Computed values

r2SCAN meta-GGA run on Li2Ca3N6 (Pmma), (131) surface, ending in 2 Li over 2 Ca and, on the other side, ending in 2 Ca over Ca finished: surface energy averaged over both terminations = 0.92 J/m^2, mean direction-averaged surface stress (tensile positive) = 0.4 N/m
r2SCAN meta-GGA run on (100) C15 SrIr2 surface, top layer 2 Ir, then Sr and, on the other side, top layer Sr, then 2 Ir finished: surface energy averaged over both terminations = 1.59 J/m^2, mean direction-averaged surface stress (tensile positive) = 1.5 N/m
r²SCAN+rVV10 run on (101) Ag2CdSiTe2Se2 surface (Fmm2), top layer Se, then CdSi and, on the other side, top layer 2 Te, then Se finished: surface energy averaged over both terminations = 0.45 J/m^2, mean direction-averaged surface stress (tensile positive) = 0.0 N/m
r2SCAN meta-GGA run on (101) Sr2Nb5O9 surface (P4/mmm), top layer 2 O, then Nb2O2 and, on the other side, top layer SrNbO, then NbO finished: surface energy averaged over both terminations = 1.65 J/m^2, mean direction-averaged surface stress (tensile positive) = 1.6 N/m
r2SCAN meta-GGA run on Cu3GaAl2Se6 (C2), (111) surface, ending in 3 Se over 3 Al, 3 Se and Ga2Al and, on the other side, ending in 3 Cu over 3 Se, 3 Cu, 3 Se and Ga2Al finished: surface energy averaged over both terminations = 0.49 J/m^2, mean direction-averaged surface stress (tensile positive) = 0.0 N/m
r2SCAN meta-GGA run on (100) Cr3Co surface (Pm-3n), top layer Cr, then Cr2Co and, on the other side, top layer Cr2Co, then Cr finished: surface energy averaged over both terminations = 2.60 J/m^2, mean direction-averaged surface stress (tensile positive) = -1.3 N/m
r²SCAN+rVV10 run on (13-2) Ag2Te3S surface (Cc), top layer TeS2, then Ag4Te5 and, on the other side, top layer Ag4Te5, then TeS2 finished: surface energy averaged over both terminations = 0.44 J/m^2, mean direction-averaged surface stress (tensile positive) = 0.4 N/m
r²SCAN+U run on (100) Mg6NiO8 surface (Fm-3m), top layer O, then Mg4O2 and, on the other side, top layer Mg2NiO4, then O finished: surface energy averaged over both terminations = 1.18 J/m^2, E − E_VBM of occupied surface states = 0.25 eV, unoccupied surface-state depth (Ec − Ess) = 0.38 eV, mean direction-averaged surface stress (tensile positive) = 2.4 N/m
r2SCAN meta-GGA run on (01-12) Fe3CoSi4 surface (R3), top layer a half-occupied layer of Si, then Si, FeSi and Fe and, on the other side, top layer a half-occupied layer of Si, then FeSi and Co finished: surface energy averaged over both terminations = 2.23 J/m^2, mean direction-averaged surface stress (tensile positive) = 1.6 N/m
r²SCAN+rVV10 run on (40-1) Si2TeSe3 surface (Cm), top layer Se, then Se and, on the other side, top layer Se, then Te finished: surface energy averaged over both terminations = 0.13 J/m^2, mean direction-averaged surface stress (tensile positive) = 0.0 N/m
r2SCAN meta-GGA run on Zr5S8 (R-3m), (01-12) surface, ending in Zr3S4 over Zr2S4 and, on the other side, ending in Zr2S4 over Zr3S4 finished: surface energy averaged over both terminations = 0.60 J/m^2, mean direction-averaged surface stress (tensile positive) = 1.0 N/m
r2SCAN meta-GGA run on (101) HfAg surface (P4/nmm), top layer a half-occupied layer of Hf, then Hf and, on the other side, top layer a half-occupied layer of Hf, then Ag finished: surface energy averaged over both terminations = 1.93 J/m^2, mean direction-averaged surface stress (tensile positive) = 2.1 N/m